Simulation summary

Calculations on a (010) slab of Ni2Ti2GeSi in No. 26 (21.1 Å film) with DFT-PBEsol yield a surface energy of 2.6 J/m².
With DFT (r2SCAN), we obtain for Ca_{Mg} (site 4 of 4) in Mg8SrBa3 in No. 160 (1 in 32) a lattice constant a of 6.601 Å, a lattice constant c of 32.37 Å, a mean distance from the doped site to its 6 nearest neighbours of 3.419 Å and a change in volume per atom of 1.334 %.
Calculations on a (11-20) slab of chromium gallium carbide in No. 160 (7.1 Å film) with DFT (r2SCAN) (remark: doubtful) yield a net magnetic moment of 0.5 μB per atom.
Calculations on Mn_{Ir} in Ga4IrRu2Sr in No. 166 (1 in 4) with hybrid DFT (HSE06) (remark: doubtful) yield a net spin moment of the cell of 4.329 μB.
With DFT-PBEsol, we obtain for a (100) slab of CuLi5O4 in No. 2 (13.2 Å film) a calculated band gap of 1.0 eV.
Calculations on In_{Si} in γ-yttrium disilicate (1 in 8) with BEEF-vdW yield a calculated widest gap near the Fermi level of 4.568 eV and a calculated gap between filled and empty levels of 0.000 eV.
Calculations on MoNb4Ta4 in No. 139 with DFT-PBEsol yield a density of states within about 0.2 eV of the Fermi level of 1.214 states/eV per atom, a shear modulus (Hill average) of 50.21 GPa, a Young's modulus (Hill average) of 139.2 GPa, an elastic constant C11 of 301.7 GPa, an elastic constant C12 of 155.8 GPa and an elastic constant C13 of 151.6 GPa.
With AM05, we obtain for a neutral K interstitial in KCuSe in P63/mmc (24-atom cell, from the pure elements) (remark: doubtful: it includes the strain energy of another functional's geometry) a formation energy of 2.8 eV.
Calculations on neutral Vac_{Pd} (site 3 of 7) in BiCuPd14 in No. 38 (32-atom cell, from the pure elements) with hybrid DFT (HSE06) (remark: doubtful: it includes the strain energy of another functional's geometry) yield a formation energy of 1.2 eV.
With PET-MAD-S 1.6 (machine-learned potential), we obtain for Cd3S2Te in No. 43 a volume of 28 Å³ per atom.
With optB88-vdW, we obtain for a (100) slab of Ta2TiSi2 in No. 127 (9.9 Å film) a work function of 4.5 eV.
Calculations on Al3Co2 in No. 139 with DFT (LDA) (remark: doubtful: it includes the strain energy of another functional's geometry) yield a formation energy of -0.5 eV per atom.